Calculated properties

[r²SCAN+rVV10] wurtzite AlN with 16.7% Zn and 16.7% Ti on the cation sublattice, (0001) thin film under +1% biaxial strain, one quasirandom Al32Zn8Ti8N48 supercell: volume per cation site = 22.04 Å³, unit-cell c/a ratio = 1.560, average internal parameter u = 0.3871, mean biaxial stress (tension positive) = 3.7 GPa
[r²SCAN+rVV10] wurtzite-structure ZnO with 50% of its cation sites occupied by Ca, zero stress, single Zn24Ca24O48 SQS, lowest-energy unconstrained switching path found, 48 f.u. reversed: saddle-point volume per cation site = 27.66 Å³, axial ratio c/a at the transition state = 1.313, calculated E_gap (at the transition state) = 2.3 eV
[r²SCAN+rVV10] ZB AlN containing 8.33% calcium and 4.17% vanadium (cation basis), fully relaxed Al42Ca4V2N48 supercell, one special quasi-random structure: volume per cation site = 21.88 Å³
[r²SCAN+rVV10] polar orthorhombic (Pca21) HfO2 with Te on 3.12% of the cation sites, zero stress, single Hf31TeO64 SQS, lowest-energy unconstrained switching path found, 32 f.u. reversed: saddle-point volume per cation site = 33.05 Å³, calculated E_gap (at the transition state) = 4.0 eV
[r²SCAN+rVV10] t-Hf0.5Zr0.5O2:Sr (P42/nmc) with 3.12% Sr on the cation sublattice and 1.56% charge-compensating V_O on the O sublattice, film constrained in plane to the (001) net of the polar phase, biaxially strained by -2%, own lowest-energy orientation, alloy modeled by one Zr16Hf15SrO63 SQS: volume per cation site = 33.24 Å³, mean biaxial stress (tension positive) = -4.0 GPa
[r²SCAN+rVV10] NaCl-type Ga0.75Sc0.25N with In substituting 2.08% of the cations, fully relaxed Ga35Sc12InN48 supercell, one special quasi-random structure: volume per cation site = 19.87 Å³
[r²SCAN+rVV10] polar orthorhombic (Pca21) ZrO2, (001) film, +3% biaxial strain, homogeneous switching via Pbcm with O crossing the cation planes: saddle-point volume per cation site = 33.96 Å³, calculated E_gap (at the transition state) = 3.7 eV
[r²SCAN+rVV10] wurtzite GaN with 16.7% Zn and 16.7% Hf on the cation sublattice, fully relaxed, one Ga32Zn8Hf8N48 SQS, uniform switching through the layered hexagonal (P6_3/mmc) structure: saddle-point volume per cation site = 23.28 Å³, axial ratio c/a at the transition state = 1.378, calculated E_gap (at the transition state) = 1.4 eV
[r²SCAN+rVV10] polar orthorhombic (Pca21) Hf0.5Zr0.5O2 with Sb on 6.25% of the cation sites and compensating vacancies on 1.56% of the O sites, stress-free, one quasi-random Hf15Zr15Sb2O63 cell, uniform polarization reversal with oxygen crossing the cation planes, through Pbcm: saddle-point volume per cation site = 33.08 Å³, calculated E_gap (at the transition state) = 2.7 eV
[r²SCAN+rVV10] polar orthorhombic (Pca21) HfO2 with Si on 6.25% of the cation sites, (001) film at -2% biaxial strain, one quasi-random Hf30Si2O64 cell, uniform polarization reversal with the polar and spacer layers swapping roles: saddle-point volume per cation site = 32.01 Å³, calculated E_gap (at the transition state) = 5.1 eV
[r²SCAN+rVV10] wurtzite-type Ga0.75Sc0.25N containing O at 6.25% of anion sites and charge-balancing cation vacancies at 2.08% of cation sites, zero stress, single Ga35Sc12N45O3 SQS, lowest-energy unconstrained switching path found, 48 f.u. reversed: saddle-point volume per cation site = 24.49 Å³, axial ratio c/a at the transition state = 1.596, calculated E_gap (at the transition state) = 2.2 eV
[r²SCAN+rVV10] gadolinium-doped ZrO2, antipolar orthorhombic phase (Pbca), 6.25% of cation sites doped, 1.56% of oxygen sites vacant as compensation, film constrained in plane to the (001) net of the polar phase, biaxially strained by +3%, own lowest-energy orientation, alloy modeled by one Zr30Gd2O63 SQS: volume per cation site = 35.11 Å³, mean biaxial stress (tension positive) = 9.7 GPa